Computed values

Task: estimate the strained cells' levels (r²SCAN, without spin-orbit coupling) result for zinc-blende ZnS (F-43m) (temperature: 300, bands: hse06, carriers: holes, doping: 19).
Answer: hole deformation potential Ξ<sub>h</sub> 1.9 eV

Task: estimate the strained cells' levels (r²SCAN, without spin-orbit coupling) result for KNa<sub>2</sub>BN<sub>2</sub> (I4/mmm).
Answer: hole deformation potential Ξ<sub>h</sub> 2.2 eV

Q: What does strained cells' levels (r²SCAN, without spin-orbit coupling) give for Rb<sub>2</sub>Pd<sub>3</sub>S<sub>4</sub> (Fddd)?
A: The hole deformation potential Ξ<sub>h</sub> is 1.2 eV.

Q: What does strained cells' levels (r²SCAN, without spin-orbit coupling) give for CsCu<sub>3</sub>O<sub>2</sub> (P-3m1) (temperature: 300, bands: hse06, carriers: holes, doping: 19)?
A: The hole deformation potential Ξ<sub>h</sub> is 1.3 eV.

Q: What does strained cells' levels (r²SCAN, without spin-orbit coupling) give for α-PdCl2 (Pnnm)?
A: The hole deformation potential Ξ<sub>h</sub> is 1.0 eV.

Q: What does r2SCAN give for defect chalcopyrite zinc thiogallate (temperature: 300, carriers: holes, doping: 19)?
A: The hole deformation potential Ξ<sub>h</sub> is 1.2 eV, the ε<sub>∞</sub> used in AMSET is 5.5, the static dielectric constant used in AMSET is 8.6, the effective polar optical phonon energy is 39 meV and the input longitudinal modulus for the AMSET calculation is 94 GPa.

Task: estimate the strained cells' levels (r²SCAN, without spin-orbit coupling) result for KNbN2 (I-42d) (temperature: 300, bands: hse06, carriers: holes, doping: 19).
Answer: hole deformation potential Ξ<sub>h</sub> 3.0 eV

Task: estimate the strained cells' levels (r²SCAN, without spin-orbit coupling) result for zinc indium selenide (I-4) (temperature: 300, bands: hse06, carriers: holes, doping: 19).
Answer: hole deformation potential Ξ<sub>h</sub> 1.7 eV

Q: What does strained cells' levels (r²SCAN, without spin-orbit coupling) give for zinc-blende beryllium oxide (temperature: 300, bands: hse06, carriers: holes, doping: 19)?
A: The hole deformation potential Ξ<sub>h</sub> is 1.7 eV.

Task: estimate the strained cells' levels (r²SCAN, without spin-orbit coupling) result for 2H-LiNbS<sub>2</sub> (temperature: 300, bands: hse06, carriers: holes, doping: 19).
Answer: hole deformation potential Ξ<sub>h</sub> 3.1 eV

Q: What does strained cells' levels (r²SCAN, without spin-orbit coupling) give for GaPN<sub>2</sub> (P2<sub>1</sub>)?
A: The hole deformation potential Ξ<sub>h</sub> is 1.7 eV.

Task: estimate the strained cells' levels (r²SCAN, without spin-orbit coupling) result for LiSr2CuN2 (C2/m) (temperature: 300, bands: hse06, carriers: holes, doping: 19).
Answer: hole deformation potential Ξ<sub>h</sub> 1.0 eV